Task: estimate the HSE06 on r2SCAN geometries result for an O atom (neighbours In at 2.10 Å (which has 5 O), In at 2.11 Å (6 O), In at 2.15 Å (6 O); 3.66 Å from the defect) at interstitial H (charge -1; as H on metal; nearest metals Ga at 1.7 Å, In at 1.9 Å, In at 2.9 Å, In at 3.2 Å and Ga at 3.6 Å) in a-InGaO (In:Ga = 2:1) (remark: such values missed their lab check; a learned potential made the glass; usually not the lowest form at this charge).
Answer: C_Q(¹⁷O) 4.98 MHz and quadrupole asymmetry parameter η 0.26

Q: What does r2SCAN with semicore states give for a Ga atom (bonded to 4 O at 1.80 to 1.96 Å) in In-Ga-Zn oxide (amorphous, 1:1:2 metal atomic ratio) (undefected host, quenched structure no. 7) (remark: such values missed their lab check; a learned potential made the glass)?
A: The NQCC C_Q for Ga-71 is 23.9 MHz.

Task: estimate the RPBE result for diffusion of the pair of substitutional Mn and a vacancy on Si sites in bulk C11b MoSi2 (remark: not checked against measurements).
Answer: activation barrier for migration 0.68 eV

Q: What does LAK ΔSCF on r2SCAN geometries give for an O atom (neighbours Ga at 1.81 Å (which has 4 O), Ga at 1.82 Å (4 O), Zn at 2.03 Å (5 O)) in In-Ga-Zn oxide (amorphous, 1:4:1 metal atomic ratio) (undefected host, quenched structure no. 3) (remark: not checked against measurements; a learned potential made the glass)?
A: The ΔEB(O 1s) with respect to the pristine-film O average is 0.16 eV.